Calculated properties

With r²SCAN, we obtain for tetragonal Cs₂PtH₄ (space group P4₂/mnm) an electric field gradient (EFG) Vzz at cesium nuclei of 3.56 ×10²¹ V/m², a ηQ(Cs) of 0.00, a Cs quadrupolar coupling constant CQ (absolute value) of 0.296 MHz and a highest nuclear quadrupole resonance frequency of cesium of 0.063 MHz.
With r²SCAN, we obtain for TlScMo2O8 (space group P-3m1) a VB1–VB2 splitting of 0.11 eV.
With r²SCAN, we obtain for LiCoPtS4 (space group Imma) an electric field gradient (EFG) Vzz at lithium nuclei of -0.051 ×10²¹ V/m², a ηQ(Li) of 0.86, a Li quadrupolar coupling constant CQ (absolute value) of 0.050 MHz, a highest nuclear quadrupole resonance frequency of lithium of 0.028 MHz, an electric field gradient (EFG) Vzz at cobalt nuclei of -2.42 ×10²¹ V/m² and a ηQ(Co) of 0.61.
Calculations on cubic PuIn₃ (space group Pm3̄m) with r²SCAN yield a max. atomic-sphere spin moment ms of 5.30 Bohr magnetons.
Calculations on orthorhombic K₂FeC₄O₄ (space group Fddd) with r²SCAN yield a modulus of rigidity of 7.8 GPa, a Young's modulus E of 21.1 GPa, a Poisson's ratio (μ) of 0.35, a density of 2.23 g/cc, a bulk modulus −V(∂P/∂V) of 22.1 GPa and an elastic anisotropy index Aᵁ of 0.65.
With r²SCAN, we obtain for orthorhombic Nb₂PtAu₂ (space group Immm) (remark: metallic, and in good metals electrons carry most of the heat) a K/G of 2.72, a longitudinal acoustic velocity of 4.47 km/s, a transverse wave speed cT of 2.22 km/s, an average sound velocity of 2.49 km/s, a Debye temperature (ΘD) of 290 K and a lower limit of lattice thermal conductivity of 0.75 W/(m·K).
Calculations on Zr4Cu (space group I4/m) with r²SCAN yield an ε″ (interband, 0.5 eV) of 127, an ε″ (interband, 0.75 eV) of 63, an ε″ (interband, 1 eV) of 38, an ε″ (interband, 1.25 eV) of 30, an ε″ (interband, 1.5 eV) of 26 and an ε″ (interband, 2 eV) of 20.
With r²SCAN, we obtain for monoclinic Ag₄OF₂ (space group C2/m) a stiffness matrix element C46 of -2.1 GPa.
With r²SCAN+rVV10, we obtain for monoclinic C₁₂H₁₇NO₆ (space group P2₁) an average net Bader charge per C atom of 0.38 e, an average net Bader charge per H atom of 0.24 e, an average net Bader charge per O atom of -1.23 e and an average net Bader charge per N atom of -1.15 e.
With r²SCAN, we obtain for orthorhombic FeNi₈Si₂ (space group Immm) a magnetic moment of 0.0 μB/atom.
Calculations on AgCrSnS3 (space group Cmcm) with r²SCAN yield an n-type DOS effective mass of 4.1 m₀, an effective density of states at the conduction band edge at 300 K of 2.1e+20 per cm³, an energy distance to the next-lowest conduction band with the same spin orientation of 0.01 eV, an effective hole mass of 1.0 m₀, a mdh* of 1.6 m₀ and an effective density of states in the valence band at 300 K of 5e+19 per cm³.
With r²SCAN+rVV10, we obtain for monoclinic Tl₂Au₂P₂Se₆ (space group C2/m) a modulus of rigidity of 8.9 GPa, a Young's modulus E of 24.4 GPa, a Poisson's ratio (μ) of 0.36, a density of 7.11 g/cc, a bulk modulus −V(∂P/∂V) of 28.5 GPa and an elastic anisotropy index Aᵁ of 10.
Calculations on orthorhombic Mg₃PdPt (space group Cmcm) with r²SCAN yield a density of states at the Fermi level with spin-orbit coupling of 0.31 per eV per atom.
Calculations on RuRhSi2 (space group Cm) with r²SCAN yield a mean Ru Bader volume of 15.4 Å³, a mean Rh Bader volume of 15.4 Å³ and a mean Si Bader volume of 10.1 Å³.
Calculations on monoclinic AgNb₂Te₄ (space group Pm) with r²SCAN+rVV10 yield a C_abs/V of a small sphere in water (400–700 nm) of 10 μm²/μm³ and a C_abs/V of a small sphere in water (700–1350 nm) of 5.1 μm²/μm³.
With r²SCAN+rVV10, we obtain for LiCaBiCl6 (space group P-31c) an electric field gradient (EFG) Vzz at lithium nuclei of 0.00 ×10²¹ V/m², an electric field gradient (EFG) Vzz at calcium nuclei of 0.51 ×10²¹ V/m², a ηQ(Ca) of 0.00, a Ca quadrupolar coupling constant CQ (absolute value) of 0.507 MHz, a highest nuclear quadrupole resonance frequency of calcium of 0.109 MHz and an electric field gradient (EFG) Vzz at bismuth nuclei of 3.98 ×10²¹ V/m².